Co1 Cu1 (#187); DFT-PBEsol; wavenumber of the lowest-lying optical phonon at the Brillouin zone centre (negative if imaginary): 123.2 1/cm
orthorhombic antimony selenide (#62), isolated sheet, 2 layers; DFT (LDA); conduction band minimum below the vacuum level: 4.61 eV [expt.: Sb2Se3 (Pnma): electron affinity 4.15 eV]
MgCd3Te4 (R3m); PET-OMat-S (machine-learned potential); formation enthalpy: -0.57 eV atom⁻¹
rhombohedral tungsten disulfide, isolated sheet, 5 layers; PBE+D3(BJ); mean nearest-neighbor separation: 2.408 angstrom; vertical distance between the top and bottom atoms: 27.39 angstrom; average layer spacing d_avg: 6.058 angstrom